{"compound": "(001) Nb surface", "space_group": "Cccm", "system": "4.8 Å slab", "experiment": "Nb (Im-3m): mean surface energy 2.1 J/m² (high temperature, printed temperature unit doubtful)", "method": "r2SCAN", "surface formation energy [J/m2]": 2.12}
{"compound": "(010) Ba2Au2Sn surface", "space_group": "Immm", "system": "6.4 Å slab", "method": "r2SCAN", "surface formation energy [J/m2]": 0.38}
{"compound": "MgV2Cl6", "space_group": "C2/m", "system": "sheet, 1 layer", "method": "r²SCAN+D3(BJ)", "remark": "not the ground state", "cleavage energy E_cl [J/m2]": 0.23}
{"compound": "ordered AgCl0.5Br0.5", "space_group": "I-42d", "method": "PET-MAD-S 1.6 (machine-learned potential)", "V/N [Å3/atom]": 28.6}
{"compound": "chalcopyrite ZnGeP2", "space_group": "I-42d", "system": "substitutional Ti impurity at the Ge site (Ti_Ge), site fraction 1/8", "method": "r2SCAN", "substitution energy [eV]": -0.63}
{"compound": "MgGa2HfO6", "space_group": "R3", "method": "r2SCAN", "CBM effective mass [m0]": 0.38}
{"compound": "ordered Zr0.5Ti1.5N", "space_group": "Amm2", "system": "neutral Ti-on-Zr antisite defect (Ti_Zr), 24-atom supercell, elemental reference states", "method": "BEEF-vdW", "remark": "doubtful: it includes the strain energy of another functional's geometry", "energy of formation [eV]": -0.18}
{"compound": "B2 IrAl", "space_group": "Pm-3m", "system": "substitutional Ge impurity at the Ir site (Ge_Ir), site fraction 1/16", "method": "BLYP", "remark": "doubtful: it includes the strain energy of another functional's geometry", "substitution energy [eV]": 3.55}
{"compound": "SrNi4O8", "space_group": "R-3m", "method": "optB88-vdW", "spin polarization P close to the Fermi level [%]": 49.95}
{"compound": "(100) Ca4BiTe2Br surface", "space_group": "I4/mmm", "system": "6.3 Å slab", "method": "HISS+SOC", "ionisation energy [eV]": 4.45}
{"compound": "Mg5Rh6Sn", "space_group": "Cmmm", "method": "vdW-DF-cx", "remark": "doubtful: it includes the strain energy of another functional's geometry", "formation enthalpy [eV per atom]": -0.51}
{"compound": "WGeAs", "space_group": "C2/m", "system": "neutral N at an interstitial site (N_i), 36-atom supercell, elemental reference states", "method": "r²SCAN+D3(BJ)", "energy of formation [eV]": 1.52}
{"compound": "Ga2Al2NP3", "space_group": "P1", "system": "neutral Ga-on-P antisite defect (Ga_P) (site 2 of 3), 32 atoms per supercell", "method": "r2SCAN", "average nearest-neighbor outward relaxation at the defect site [Å]": 0.067, "largest displacement of a host atom [Å]": 0.239}
{"compound": "Sr2ScSbO6", "space_group": "C2/m", "system": "Sn substituting for Sb, 1 in 4", "method": "r2SCAN", "cell parameter a [Å]": 9.873, "unit-cell edge length b [Å]": 5.702, "unit-cell edge length c [Å]": 5.738, "avg. dopant–NN distance (6 neighbors) [Å]": 2.044, "relative change in mean atomic volume [%]": 0.985}
{"compound": "SnGe5SSe5", "space_group": "Pm", "system": "neutral Ge-on-Se antisite defect (Ge_Se) (site 3 of 5), 24 atoms per supercell", "method": "HSE06", "calculated energy gap between occupied and unoccupied states [eV]": 0.000}
{"compound": "Cu5AgSn2Sb2", "space_group": "Pm", "method": "PBEsol", "average distance d_avg from Ag to the 10 nearest atoms [Å]": 2.801, "average distance d_avg from Cu to the 10 nearest atoms [Å]": 2.769}